crystalline Hf3YC4 gate on a-ZrO2, with 7 interfacial O atoms per nm²; r²SCAN (remark: a learned potential made the glass); Φm,vac (separated metal slab): 5.114 eV
Fe as an interstitial at the interface of SiO2 on Si(001), graded model, 1.69×10¹⁴ per cm²; HSE (remark: an idealized interface; this method failed its lab check); segregation energy from bulk Si: 0.23 eV; dopant-induced potential step at the SiO2/Si interface (positive when SiO2 bands rise relative to Si): -0.10 eV
Hg0.125Zn0.5Cd0.375S/AlAs (substrate: GaAs(110)); HSE06 + spin-orbit coupling; band offset VBM(Hg0.125Zn0.5Cd0.375S) − VBM(AlAs): -0.979 eV; calculated Eg(Hg0.125Zn0.5Cd0.375S): 2.255 eV; calculated Eg(AlAs): 1.969 eV
Pd2Ge on 3C-SiC(001); r²SCAN with HSE06 band edges (remark: this method failed its lab check); n-SBH: 0.71 eV; p-SBH: 1.51 eV